Computed values

An In atom (with a share of the trapped electrons; neighbours O at 2.14, 2.30 and 2.44 Å; nearest metal Zn at 3.24 Å; 3.88 Å from the defect) at interstitial H (charge -1; as a hydroxyl; nearest metals Ga at 2.3 Å, Zn at 2.5 Å, Ga at 2.7 Å, Ga at 2.8 Å and Zn at 3.0 Å) in low-density a-InGaZnO4 (ρ = 4.75 g/cm³) was studied in LAK ΔSCF on r2SCAN geometries (remark: not checked against measurements; a learned potential made the glass; it may ionize in a larger cell; metals trap two of the electrons, and in HSE06 such forms are almost never as stable as charge +1; includes a lasting rearrangement of the glass; without the cell's charged background, about 0.2 eV higher per unit of positive charge), where its In 3d chemical shift in binding energy, referenced to the average of all In sites in the defect-free film equals -1.08 eV.